DFT results

crystal & case & functional & remark & result \\
\hline
reaction AlCpCl2* → AlCl2* + (Cp)* on Al-terminated D023-ZrAl3(110) & - & harmonic transition-state theory on optB88-vdW//rev-vdW-DF2 & the same calculation in rev-vdW-DF2 missed its lab check on barriers & log10 of the forward rate coefficient in s⁻¹ at 200 °C 9.5; log10 of the forward rate coefficient in s⁻¹ at 300 °C 10.1; log10 of the forward rate coefficient in s⁻¹ at 400 °C 10.5; log10 of the reverse reaction rate per site in s⁻¹ at unit coverages and 300 °C 10.4; log10 of the reaction probability per gas-surface collision at 300 °C 0.0 \\
the reaction CH3N* → CH2N* + H* on Al/Cu-terminated θ-CuAl2(101) & - & harmonic transition-state theory on RPBE//rev-vdW-DF2 & - & log10 of the forward rate coefficient in s⁻¹ at 200 °C -1.3; log10 of the forward rate coefficient in s⁻¹ at 300 °C 1.2; log10 of the forward rate coefficient in s⁻¹ at 400 °C 2.9; log10 of the reverse reaction rate per site in s⁻¹ at unit coverages and 300 °C 9.2 \\
elementary step CH$_{3}$CH(CH$_{3}$)OH* → CH$_{3}$C(CH$_{3}$)OH* + H* on CO-covered Ru(0001) with 9.8 preadsorbed CO per nm² & 1.02 nm² cell & harmonic transition-state theory on optB88-vdW//rev-vdW-DF2 & the same calculation in rev-vdW-DF2 missed its lab check on clean surfaces' barriers; the barrier may be too high, as the path starts above the reactants' lowest state; the barrier may be too low, as DFT didn't follow the whole path; may be too fast, as any rise to the separated fragments isn't counted & log10 of the forward rate coefficient in s⁻¹ at 200 °C 1.7; log10 of the forward rate coefficient in s⁻¹ at 300 °C 3.6; log10 of the forward rate coefficient in s⁻¹ at 400 °C 5.0 \\
the reaction Rh(EtCp)(cod)* + O* → Rh(cyclo[C(CHCH3)CHCHCHCH])(cod)* + OH* on Rh(211) precovered with 7.9 O per nm² & 1.78 nm² cell, cod: 1,5-cyclooctadiene & harmonic transition-state theory on r2SCAN+rVV10//rev-vdW-DF2 & the same calculation in rev-vdW-DF2 missed its lab check on clean surfaces' barriers; the layer rearranges into a higher form than its reference, and a lower one may exist; the slab's lower magnetic state isn't used; may be too fast, as any rise to the separated fragments isn't counted & log10 of the forward reaction rate per site in s⁻¹ at unit coverages and 200 °C 1.0; log10 of the forward reaction rate per site in s⁻¹ at unit coverages and 300 °C 2.9; log10 of the forward reaction rate per site in s⁻¹ at unit coverages and 400 °C 4.3 \\
dissociation of surface-bound SiI$_{3}$OCH(CH$_{2}$N(CH$_{3}$)$_{2}$)(CH$_{3}$) into surface-bound SiI$_{2}$OCH(CH$_{2}$N(CH$_{3}$)$_{2}$)(CH$_{3}$) and I on Ni/Si-terminated NiSi(010) (axes b < a < c) & - & harmonic transition-state theory on optB88-vdW//rev-vdW-DF2 & the same calculation in rev-vdW-DF2 missed its lab check on barriers; the surface itself rearranges; it probably has a faster way to split & log10 of the forward rate coefficient in s⁻¹ at 200 °C 11.3; log10 of the forward rate coefficient in s⁻¹ at 300 °C 11.5; log10 of the forward rate coefficient in s⁻¹ at 400 °C 11.7; log10 of the reverse reaction rate per site in s⁻¹ at unit coverages and 300 °C -3.0 \\
bond cleavage in SiH$_{3}$Cl* forming SiH$_{3}$* + Cl* on Si-terminated tetragonal MoSi$_{2}$(112) after preadsorption of 8.1 Cl atoms nm⁻² & 1.24 nm² cell & harmonic transition-state theory on RPBE//rev-vdW-DF2 & the surface itself rearranges; the layer has a lower arrangement that the search missed; may include a further rebuilding of the surface; the reactant is unbound in this method, so this means little & log10 of the forward rate coefficient in s⁻¹ at 200 °C -22.5; log10 of the forward rate coefficient in s⁻¹ at 300 °C -16.6; log10 of the forward rate coefficient in s⁻¹ at 400 °C -12.4 \\
reaction AlH3(N(CH3)3)* → AlH3* + N(CH3)3* on Al/Ir-terminated IrAl(110) precovered with 9.8 F per nm² & 1.02 nm² cell & harmonic transition-state theory on rev-vdW-DF2 & this method missed its lab check on clean surfaces' barriers; the surface itself rearranges; a bond is so stretched that an adsorbate may be little more than its pieces; the layer rearranges into a lower form than its reference; it may split as it lands; the layer has a lower arrangement that the search missed; counts from the reactant's rearranged layer; the search may have missed a lower arrangement of the layer; may include a further rebuilding of the surface; no saddle was found on the path; may be too fast, as any rise to the separated fragments isn't counted & log10 of the forward rate coefficient in s⁻¹ at 200 °C 6.1; log10 of the forward rate coefficient in s⁻¹ at 300 °C 7.8; log10 of the forward rate coefficient in s⁻¹ at 400 °C 9.0 \\
HCOOH* dissociation to COOH* and H* on the PhEt-covered Mo(321) surface (1.2 PhEt/nm²) & 1.67 nm² cell, PhEt: ethylbenzene & harmonic transition-state theory on RPBE//rev-vdW-DF2 & - & log10 of the forward rate coefficient in s⁻¹ at 200 °C 9.0; log10 of the forward rate coefficient in s⁻¹ at 300 °C 9.7; log10 of the forward rate coefficient in s⁻¹ at 400 °C 10.1; log10 of the reverse reaction rate per site in s⁻¹ at unit coverages and 300 °C 3.1 \\
the reaction AlH(CH2CHCH2)* → AlH* + CH2CHCH2* on Al-terminated NiAl(100) & - & harmonic transition-state theory on r2SCAN+rVV10//rev-vdW-DF2 & the same calculation in rev-vdW-DF2 missed its lab check on barriers; no saddle, as the path falls straight to the products & log10 of the forward rate coefficient in s⁻¹ at 200 °C 13.0; log10 of the forward rate coefficient in s⁻¹ at 300 °C 13.1; log10 of the forward rate coefficient in s⁻¹ at 400 °C 13.0; log10 of the reverse reaction rate per site in s⁻¹ at unit coverages and 300 °C 6.4 \\
reaction IrO(EtCp)* → Ir(EtCp)* + O* on Ir(111) & - & harmonic transition-state theory on RPBE//rev-vdW-DF2 & an adsorbate's ring lies on the surface, and has nearly left its metal & log10 of the forward rate coefficient in s⁻¹ at 200 °C 12.9; log10 of the forward rate coefficient in s⁻¹ at 300 °C 13.1; log10 of the forward rate coefficient in s⁻¹ at 400 °C 13.1 \\
reaction Hf(N(CH3)2)(Cp)* → Hf(Cp)* + N(CH3)2* on Hf/N-terminated HfN(100) & - & harmonic transition-state theory on rev-vdW-DF2 & this method missed its lab check on barriers & log10 of the forward rate coefficient in s⁻¹ at 200 °C -4.2; log10 of the forward rate coefficient in s⁻¹ at 300 °C -1.1; log10 of the forward rate coefficient in s⁻¹ at 400 °C 1.0; log10 of the reverse reaction rate per site in s⁻¹ at unit coverages and 300 °C 7.4 \\
C54-TiSi$_{2}$(111) surface step SiHCl$_{3}$(a) → SiHCl$_{2}$(a) + Cl(a) (Si-terminated, 3.7 N(CH$_{3}$)$_{2}$/nm² preadsorbed) & 1.36 nm² cell & harmonic transition-state theory on rev-vdW-DF2 & this method missed its lab check on clean surfaces' barriers; the barrier may be too high, as the path starts above the reactants' lowest state; the surface itself rearranges; only an estimate, as no saddle converged & log10 of the forward rate coefficient in s⁻¹ at 200 °C -0.1; log10 of the forward rate coefficient in s⁻¹ at 300 °C 1.9; log10 of the forward rate coefficient in s⁻¹ at 400 °C 3.3; log10 of the probability of reaction per impinging gas molecule at 300 °C, provided the layer does not block it -11.0 \\
the reaction Pt(CH3)3(Cp)* → Pt(CH3)2(Cp)* + CH3* on Si-terminated PtSi(011) (axes b < a < c) precovered with 3.8 CH3 per nm² & 1.58 nm² cell & harmonic transition-state theory on rev-vdW-DF2 & this method missed its lab check on clean surfaces' barriers; the saddle is mainly another motion than the bond's breaking; may be too fast, as any rise to the separated fragments isn't counted & log10 of the forward rate coefficient in s⁻¹ at 200 °C 4.7; log10 of the forward rate coefficient in s⁻¹ at 300 °C 6.2; log10 of the forward rate coefficient in s⁻¹ at 400 °C 7.2; log10 of the probability of reaction per impinging gas molecule at 300 °C, provided the layer does not block it -0.5 \\
reaction Co(acac)2* → Co(CH3C(O)CHC(CH2)O)(acac)* + H* on Si-terminated CoSi2(111) precovered with 16.1 Si per nm² & 1.49 nm² cell, acac: acetylacetonate & harmonic transition-state theory on optB88-vdW//rev-vdW-DF2 & the same calculation in rev-vdW-DF2 missed its lab check on clean surfaces' barriers; may be too fast, as any rise to the separated fragments isn't counted & log10 of the forward rate coefficient in s⁻¹ at 200 °C 2.4; log10 of the forward rate coefficient in s⁻¹ at 300 °C 4.1; log10 of the forward rate coefficient in s⁻¹ at 400 °C 5.2; log10 of the reaction probability per gas-surface collision at 300 °C 0.0 \\
RuH$_{2}$(PF$_{3}$)$_{3}$* dissociation to RuH(PF$_{3}$)$_{3}$* + H* on the RuAl(110) surface exposing both Al and Ru & - & harmonic transition-state theory on RPBE//rev-vdW-DF2 & - & log10 of the forward rate coefficient in s⁻¹ at 200 °C 13.0; log10 of the forward rate coefficient in s⁻¹ at 300 °C 13.0; log10 of the forward rate coefficient in s⁻¹ at 400 °C 13.0; log10 of the reverse reaction rate per site in s⁻¹ at unit coverages and 300 °C 10.7 \\
reaction of adsorbed Zn(C$_{2}$H$_{5}$) with adsorbed WOF$_{4}$ to form adsorbed Zn(C$_{2}$H$_{5}$)F and WOF$_{3}$ on W(110) & - & harmonic transition-state theory on RPBE//rev-vdW-DF2 & a lower path, on which other bonds change too, may exist; only an estimate, as no saddle converged & log10 of the forward reaction rate per site in s⁻¹ at unit coverages and 200 °C 0.3; log10 of the forward reaction rate per site in s⁻¹ at unit coverages and 300 °C 2.6; log10 of the forward reaction rate per site in s⁻¹ at unit coverages and 400 °C 4.1 \\